Computed values

Ti2Ag in Cmcm by r2SCAN → DOS at EF 0.83 per eV per atom
MoZr in Imma by r2SCAN → first-neighbor distance r(Mo–Mo) 2.61 Å, shortest Zr–Mo distance 2.91 Å